DFT results

## Al2O3/GaN(0001) interface, O atom (bonded to 1 H at 0.97 Å and 2 Al at 1.81 to 1.89 Å; bonded to the added H; 3.1 Å into the amorphous Al2O3 from the interface at the Ga face (0001) of GaN) at an O vacancy with added H (charge +3; 2.7 Å into the amorphous Al2O3 from the interface at the Ga face (0001) of GaN) in a stack
DFT-HSE06 results
remark: one small model of the interface; the glass has partly ordered; includes a wider rearrangement of the stack; atoms move off their sites; the passivant doesn't stay bonded at the defect
ground-state intrinsic atomic orbital (IAO) charge on the oxygen atom: -0.75 e

## monoclinic HfO2(001)/amorphous SiO2 stack, O atom (bonded to 3 Si at 1.79 to 1.80 Å; 4.9 Å from the defect's centre; 4.7 Å into the amorphous SiO2 from the interface) at an O vacancy (charge +2; 2.0 Å into the amorphous SiO2 from the interface) in a stack
DFT-HSE06 results
remark: one small model of the interface; atoms move off their sites
ground-state intrinsic atomic orbital (IAO) charge on the oxygen atom: -0.85 e

## a-HfO2 on a-Al2O3, O atom (bonded to 2 Hf at 1.93 to 1.96 Å with an angle of 151°; 4.8 Å from the defect's centre; 4.7 Å into the amorphous HfO2 from the interface) at an O vacancy (charge 0; 0.5 Å into the amorphous HfO2 from the interface) in a stack
DFT-HSE06 results
remark: one small model of the interface
ground-state intrinsic atomic orbital (IAO) charge on the oxygen atom: -0.73 e

## a-Al2O3 on a-InGaZnO4, O atom (bonded to 1 H at 0.96 Å, 1 Zn at 2.01 Å and 2 In at 2.21 to 2.46 Å; bonded to the added H; 2.0 Å into the amorphous InGaZnO4 from the interface) at an O vacancy with added H (charge +3; 1.6 Å into the amorphous InGaZnO4 from the interface) in a stack
DFT-HSE06 results
remark: one small model of the interface; includes a wider rearrangement of the stack; an unsure alignment; atoms move off their sites; the passivant doesn't stay bonded at the defect
ground-state intrinsic atomic orbital (IAO) charge on the oxygen atom: -0.85 e

## amorphous SiO2 film on a β-Ga2O3(001) substrate, O atom (bonded to 2 Si at 1.61 to 1.62 Å with an angle of 136°; 6.1 Å into the amorphous SiO2 from the interface) in a stack
DFT-HSE06 results
remark: one small model of the interface
ground-state intrinsic atomic orbital (IAO) charge on the oxygen atom: -0.91 e

## a-HfO2 on a-InGaZnO4, O atom (bonded to 2 Hf at 1.98 Å with an angle of 169°; 1.0 Å from the defect's centre; 2.4 Å into the amorphous HfO2 from the interface) at an O vacancy (charge 0; 1.9 Å into the amorphous HfO2 from the interface) in a stack
DFT-HSE06 results
remark: one small model of the interface; includes a wider rearrangement of the stack; atoms move off their sites; the carrier is trapped on other atoms nearby
ground-state intrinsic atomic orbital (IAO) charge on the oxygen atom: -0.77 e

## HfO2/SiO2 on Si0.75Ge0.25(001) strained to Si, O atom (bonded to 2 Si at 1.68 Å with an angle of 158°; 1.2 Å from the defect's centre; 0.5 Å into the Si0.75Ge0.25 from the Si0.75Ge0.25/SiO2 interface at the channel's upper face) at a Si vacancy (charge 0; 1.7 Å into the Si0.75Ge0.25 from the Si0.75Ge0.25/SiO2 interface at the channel's upper face) in a stack
DFT-HSE06 results
remark: one small model of the interface; the alloy is an ordered stand-in; atoms move off their sites
ground-state intrinsic atomic orbital (IAO) charge on the oxygen atom: -0.89 e

## Si(001)–Al2O3 interface, O atom (bonded to 3 Al at 1.82 to 2.15 Å; 4.8 Å from the defect's centre; 6.5 Å into the amorphous Al2O3 from the interface) at an O vacancy (charge 0; 3.8 Å into the amorphous Al2O3 from the interface) in a stack
DFT-HSE06 results
remark: one small model of the interface; includes a wider rearrangement of the stack
ground-state intrinsic atomic orbital (IAO) charge on the oxygen atom: -0.86 e

## GeO2 on Ge(001), O atom (bonded to 1 H at 0.96 Å and 1 Ge at 1.74 Å with an angle of 117°; bonded to the added H; 1.9 Å into the amorphous GeO2 from the interface) at interstitial H (charge 0; spin moment 1 μB; 2.4 Å into the amorphous GeO2 from the interface) in a stack
DFT-HSE06 results
remark: one small model of the interface; the H stays a proton, with its electrons on the stack's own atoms
ground-state intrinsic atomic orbital (IAO) charge on the oxygen atom: -0.79 e

## a-HfO2 on a-InGa3Zn2O8, O atom (bonded to 1 H at 0.97 Å and 2 Ga at 1.91 to 1.98 Å; bonded to the added H; 3.5 Å into the amorphous InGa3Zn2O8 from the interface) at an O vacancy with added 2 H (charge +2; 5.9 Å into the amorphous InGa3Zn2O8 from the interface) in a stack
DFT-HSE06 results
remark: one small model of the interface; includes a wider rearrangement of the stack; atoms move off their sites; the passivant doesn't stay bonded at the defect
ground-state intrinsic atomic orbital (IAO) charge on the oxygen atom: -0.74 e

## a-HfO2/1L-WSe2 heterostructure, O atom (bonded to 4 Hf at 2.10 to 2.40 Å; 2.5 Å from the defect's centre; 3.1 Å into the amorphous HfO2 from the interface) at an O vacancy (charge 0; 4.2 Å into the amorphous HfO2 from the interface) in a stack
HSE06 on HSE06+D3(BJ) geometries results
remark: one small model of the interface
ground-state intrinsic atomic orbital (IAO) charge on the oxygen atom: -0.80 e

## a-Al2O3 on a-In3GaZn2O8, O atom (bonded to 3 Al at 1.73 to 2.06 Å; 4.7 Å from the defect's centre; 4.2 Å into the amorphous Al2O3 from the other interface) at an O vacancy (charge 0; 3.3 Å into the amorphous Al2O3 from the interface) in a stack
DFT-HSE06 results
remark: one small model of the interface
ground-state intrinsic atomic orbital (IAO) charge on the oxygen atom: -0.92 e

## a-Al2O3 on a-InGa3Zn2O8, O atom (bonded to 1 H at 0.99 Å, 1 Al at 1.79 Å and 1 Ga at 2.04 Å; bonded to the added H; 0.8 Å into the amorphous InGa3Zn2O8 from the interface) at interstitial H (charge +1; 1.6 Å into the amorphous InGa3Zn2O8 from the interface) in a stack
DFT-HSE06 results
remark: one small model of the interface
ground-state intrinsic atomic orbital (IAO) charge on the oxygen atom: -0.77 e

## a-Al2O3/bixbyite In2O3(001), O atom (bonded to 1 H at 0.99 Å and 2 In at 2.26 to 2.30 Å; bonded to the added H; 4.5 Å into the bixbyite In2O3 from the interface) at Mg on In's site with added H (charge 0; 3.8 Å into the bixbyite In2O3 from the interface) in a stack
DFT-HSE06 results
remark: one small model of the interface
ground-state intrinsic atomic orbital (IAO) charge on the oxygen atom: -0.84 e